Calculated properties

HSE06+D3(BJ) run on hexagonal ZrWMo₂S₈ in #187 finished: theoretical band gap Eg = 0.00 eV
r2SCAN run on Ta11Mo in Immm finished: theoretical band gap Eg = 0.00 eV